{"formula": "TiSn₇O₁₆", "sg": "Immm", "case": "Cu on the Sn site", "xc": "r²SCAN, against HSE06's band edges", "donor ionisation energy (EC − ED) [eV]": 2.89, "energy of the defect's acceptor level (E_VBM = 0) [eV]": 0.87, "trap depth of the deepest defect level, relative to the nearest band edge [eV]": 0.95}
{"formula": "TlTb₅Te₄", "sg": "I4/m", "xc": "r²SCAN+rVV10", "bulk elastic modulus [GPa]": 66}
{"formula": "wakefieldite (YVO₄)", "case": "(110) surface plane, sites: 1", "xc": "RPA, on RPBE's structures", "OH adsorption energy E_ads calculated within the random-phase approximation (RPA) [eV]": 1.87}
{"formula": "Gd₃Pt₄Zn₄", "sg": "Immm", "xc": "DFT (r2SCAN)", "volume [A^3/atom]": 19.1}
{"formula": "CoGa₂O₄", "sg": "P4₁22", "xc": "DFT (r2SCAN)", "highest magnetic moment on any atom [μB]": 2.57, "μ_0M_s [T]": 0.24}
{"formula": "LiMoO₂(PO₄)", "sg": "Pna2₁", "xc": "DFT (r2SCAN)", "ρ [g/cm3]": 3.95, "energy relative to the most stable decomposition products [meV/atom]": 31, "energy of cohesion [eV atom⁻¹]": 5.34}
{"formula": "cubic GaMo₄Se₈", "xc": "hybrid DFT (HSE06)", "calculated bandgap [eV]": 0.90}
{"formula": "Ti₄TaIr₃", "sg": "Im3̄m", "xc": "DFT (r2SCAN)", "volume [A^3/atom]": 15.2}
{"formula": "Sr₄BiTaV₆O₂₂", "sg": "P1", "xc": "hybrid DFT (HSE06)", "calculated bandgap [eV]": 1.66}
{"formula": "Zr₂As₃Se", "sg": "P4mm", "xc": "DFT-PBEsol", "magnetic moment per atom [μB/atom]": 0.00}
{"formula": "V₃Mn₄Al", "sg": "Im3̄m", "case": "neutral vacancy on the Mn sublattice, manganese chemical potential at its upper limit", "xc": "DFT (r2SCAN)", "formation enthalpy [eV]": 2.57}
{"formula": "Ba2U2O7", "sg": "Imma", "xc": "hybrid DFT (HSE06)", "calculated bandgap [eV]": 3.54}
{"formula": "TlY₃N₂", "sg": "P6₃/mmc", "case": "neutral vacancy on the N sublattice", "xc": "DFT (r2SCAN)", "change in total supercell magnetisation on introducing a vacancy [μB]": 0.00}
{"formula": "La3SnC", "sg": "Pm-3m", "xc": "DFT (r2SCAN)", "magnetic moment per atom [μB/atom]": 0.00}
{"formula": "Y₂ZrN₃", "sg": "C2/m", "xc": "DFT (r2SCAN)", "ΔEf [eV atom⁻¹]": -1.97}
{"formula": "Ti₃SiN", "sg": "Cmcm", "case": "O interstitial", "xc": "DFT (r2SCAN)", "binding energy of an extra oxygen atom to the host lattice [eV]": 3.07, "relaxation volume of one O interstitial [Å³]": 7.5, "net cell magnetic moment change ΔM for one added O atom [μB]": 0.00}